{"formula": "gaseous Al(nPr)Cl2", "case": "name: dichloro(propyl)aluminium", "xc": "ωB97X-D3(BJ)", "zero-point energy [eV]": 2.649}
{"formula": "Ru(0001) (clean surface)", "case": "reaction nPrCOOH → C4H7O2* + H* (by O-H scission; nPrCOOH = butanoic acid), 1.01 nm² supercell", "xc": "RPBE//r2SCAN+rVV10", "remark": "r2SCAN+rVV10 missed its lab check on barriers", "activation barrier from the adsorbed state [eV]": 0.56, "apparent activation energy relative to the separated reactants [eV]": 0.50}
{"formula": "Ba-doped polar orthorhombic Hf0.5Zr0.5O2 (Pca2₁) with Ba on 6.25% of cation sites and charge-compensating vacancies on 3.12% of O sites", "case": "one Hf15Zr15Ba2O62 quasi-random supercell as a single-domain (111) film, equibiaxial strain of -2%, Voigt axes set with 1 on the long axis and 3 on the polarization vector counted from the fluorite structure", "xc": "DFT (LDA)", "remark": "not checked against measurements", "stress-form piezoelectric constant (e33) [C/m2]": -2.71, "stress-form piezoelectric constant (e31) [C/m2]": -1.20, "stress-form piezoelectric constant (e32) [C/m2]": -2.39, "stress-form piezoelectric constant (e15) [C/m2]": -0.22, "stress-form piezoelectric constant (e24) [C/m2]": 0.55}
{"formula": "adsorbate-free Cu(111) surface", "case": "ordered monolayer of the phosphonic acid C11H23O3P (R-PO(OH)2 → RPO3H* + ½ H2, R = undec-10-enyl), 5.21 × 10¹⁴ molecules/cm², 2 per cell", "xc": "r2SCAN+rVV10 on rev-vdW-DF2 geometries", "remark": "not checked against measurements", "energy change per molecule on reaction of the gas with the uncoated surface (negative if energy is released) [eV]": -2.44, "Φ_bare [eV]": 4.95}
{"formula": "amorphous 1:1:2 indium-gallium-zinc oxide", "case": "Zn atom (bonded to 4 O; 3.81 Å from the defect) at an O vacancy holding one H (charge -1; as H on metal; the missing O was bonded to 1 In and 2 Zn; nearest metals Zn at 1.9 Å, Zn at 2.3 Å, Zn at 2.9 Å, In at 2.9 Å and Zn at 3.3 Å)", "xc": "DFT-r2SCAN", "remark": "such values missed their lab check; a learned potential made the glass; it may ionize in a larger cell; metals trap two of the electrons, and in HSE06 such forms are almost never as stable as charge +1; includes a lasting rearrangement of the glass; the sign means little, as η is near 1", "zinc-67 quadrupolar coupling C_Q [MHz]": 19.8, "quadrupole asymmetry parameter η": 0.93}
{"formula": "β-Si3N4(0001) with 6.0 NH2/nm² and 6.0 NH/nm²", "case": "band of the twist of NH2 bonded to two Si (mixed with the Mo-N stretch of N bonded to Mo and Si; one mode per cell) at the reacting site before the step N-MoCl4* + NH3 → N-MoCl3(NH2)* + HCl (earlier: MoCl5 binds at N-H and loses Cl as HCl; one surface proton had also moved), cell area 1.5 nm²", "xc": "r2SCAN+rVV10", "remark": "not checked against measurements", "IR intensity per cell with the field normal to the surface [km/mol]": 59}
{"formula": "Si-doped polar orthorhombic ZrO2 (Pca2₁) with Si on 6.25% of cation sites", "case": "in-plane cell vectors of the polar phase's (001) plane scaled by -2% biaxial strain, own orientation of lowest energy, one special quasi-random Zr30Si2O64 cell", "xc": "DFT-r2SCAN", "remark": "not checked against measurements", "relative energy (polar Pca2_1 film = 0) [meV per formula unit]": -1.6}
{"formula": "reaction Mo((CH3)3CNH)(NH2)* → Mo((CH3)3CNH2)(NH)* on Mo/N-terminated β-Mo2N(001)", "xc": "harmonic transition-state theory on optB88-vdW//rev-vdW-DF2", "remark": "the same calculation in rev-vdW-DF2 missed its lab check on barriers", "log₁₀ of the backward rate constant k_b (s⁻¹) at 300 °C": 4.1}